Computed values

zircon (ZrSiO<sub>4</sub>), Er<sub>Zr</sub> / DD-RSH-CAM (remark: a lower state may be missing; the carriers may be the host's own; a charge may not be stable; a further charge may be stable; this method missed its lab check) / highest stable charge: 1 e
wurtzite AlN [P63mc], interstitial Ru / r2SCAN with HSE06 band edges (remark: a lower state may be missing) / highest stable charge: 3 e / lowest stable charge: -2 e
ferroelectric LiTaO<sub>3</sub>, Gd<sub>Li</sub> / HSE06 (remark: a further charge may be stable) / highest stable charge: 2 e / lowest stable charge: 0.00 e
α-SnO [P4/nmm], Bi<sub>Sn</sub> / r2SCAN+rVV10 with HSE06 band edges (remark: this method missed its lab check) / highest stable charge: 1 e / lowest stable charge: 0.00 e
B-Ta<sub>2</sub>O<sub>5</sub>, Na<sub>i</sub> / r2SCAN with HSE06 band edges (remark: a lower state may be missing; a further charge may be stable) / highest stable charge: 1 e / lowest stable charge: 0.00 e
zincblende BAs, Ta<sub>i</sub> / r2SCAN with HSE06 band edges (remark: a lower state may be missing; a charge may not be stable) / highest stable charge: 2 e
monoclinic ordered In<sub>0.125</sub>Al<sub>0.875</sub>N [Cm], Ir<sub>Al</sub>, atomically ordered alloy, substitution at the 4b Wyckoff site, 4 neighbouring N atoms, average site–N distance 1.90 Å / DD-RSH-CAM / highest stable charge: 2 e
α-AlF<sub>3</sub> [R-3c], Ti<sub>i</sub> / HSE06 (remark: a lower state may be missing; the guest may have taken a host atom's site; the carriers may be the host's own; a charge may not be stable; this method missed its lab check) / highest stable charge: 4 e
2H-WSe<sub>2</sub>, Ce<sub>W</sub> / HSE06 (remark: not checked against measurements) / highest stable charge: 0.00 e / lowest stable charge: -2 e
rhombohedral Sb<sub>2</sub>Te<sub>3</sub> [R-3m], Mg<sub>i</sub> / DD-RSH-CAM (remark: a further charge may be stable; a lower state may be missing; this method missed its lab check) / highest stable charge: 2 e / lowest stable charge: 0.00 e
cubic BN [F-43m], Na<sub>B</sub> / r2SCAN with HSE06 band edges (remark: a further charge may be stable) / highest stable charge: 0.00 e / lowest stable charge: -2 e
triclinic ordered Hf<sub>0.5</sub>Zr<sub>0.5</sub>O<sub>2</sub> [P-1], F<sub>O</sub>, at the 2i position of the ordered alloy, a site surrounded by 1 Hf, 2 Zr and 1 O atoms at 2.20 Å on average / HSE06 (remark: a further charge may be stable; this method missed its lab check) / highest stable charge: 1 e / lowest stable charge: 0.00 e
1T-HfS<sub>2</sub> [P-3m1], Cr<sub>Hf</sub> / HSE06 (remark: this method missed its lab check) / highest stable charge: 0.00 e / lowest stable charge: -1 e
anatase TiO<sub>2</sub> [I4<sub>1</sub>/amd], Mg<sub>i</sub> / DD-RSH-CAM (remark: a lower state may be missing; a further charge may be stable; this method missed its lab check) / highest stable charge: 2 e / lowest stable charge: 0.00 e
monoclinic Al<sub>7</sub>BN<sub>8</sub> [Cm], Ge<sub>B</sub>, chemically ordered alloy / HSE06 (remark: this method missed its lab check) / highest stable charge: 1 e / lowest stable charge: -1 e
β-MoSi2 [P6222], interstitial W / DD-RSH-CAM (remark: a lower state may be missing; a charge may not be stable; a further charge may be stable; this method missed its lab check) / highest stable charge: 2 e / lowest stable charge: 0.00 e
cubic La<sub>2</sub>O<sub>3</sub> [Ia-3], H<sub>i</sub> / r2SCAN with HSE06 band edges (remark: a lower state may be missing; a charge may not be stable; a further charge may be stable) / highest stable charge: 1 e / lowest stable charge: -1 e
2H-MoSe<sub>2</sub> [P6<sub>3</sub>/mmc], Ni<sub>i</sub> / r2SCAN+rVV10 with HSE06 band edges (remark: a lower state may be missing; a further charge may be stable) / highest stable charge: 1 e / lowest stable charge: 0.00 e
GaAl7N8 [Cm], Co on Al's site, an ordered alloy, on the 2a site with 4 N neighbours at a mean 1.90 Å / HSE06 (remark: this method missed its lab check) / highest stable charge: 1 e / lowest stable charge: -1 e
cubic C [Fd-3m], S<sub>C</sub> / r2SCAN with HSE06 band edges / highest stable charge: 2 e / lowest stable charge: -1 e
GaAs (gallium arsenide), Ta<sub>Ga</sub> / DD-RSH-CAM (remark: a charge may not be stable) / highest stable charge: 2 e
rhombohedral ZnInGaO<sub>4</sub> (zinc indium gallium oxide) [R3m], Bi<sub>Ga</sub> / HSE06 (remark: a further charge may be stable) / highest stable charge: 2 e / lowest stable charge: 0.00 e
monoclinic WO<sub>3</sub> (tungsten oxide) [P2<sub>1</sub>/c], P<sub>O</sub>, 4e Wyckoff site, 2 W neighbours, mean distance 1.97 Å / r2SCAN with HSE06 band edges (remark: a lower state may be missing; a further charge may be stable; this method missed its lab check) / highest stable charge: 3 e / lowest stable charge: 2 e
tungstenite (WS<sub>2</sub>) [P6<sub>3</sub>/mmc], Ru<sub>i</sub> / HSE06 (remark: a lower state may be missing; a charge may not be stable; this method missed its lab check) / highest stable charge: 2 e / lowest stable charge: -2 e